Simulation summary

An In atom (with a share of the trapped electrons; neighbours O at 2.12, 2.17, 2.24 and 2.29 Å; nearest metal Zn at 2.60 Å; 1.85 Å from the defect) at an O vacancy (charge 0; the missing O was bonded to 2 In, 1 Ga and 1 Zn; nearest metals Zn at 1.8 Å, In at 1.9 Å, In at 2.7 Å, Ga at 3.3 Å and Ga at 3.5 Å) in a-InGaZnO4 model prepared by cooling at 270 K/ps was studied in LAK on r²SCAN geometries (remark: such values missed their lab check, which had only other elements; a learned potential made the glass; includes a lasting rearrangement of the glass), where its quadrupole coupling C_Q of ¹¹⁵In equals -358 MHz and its field-gradient asymmetry η equals 0.48.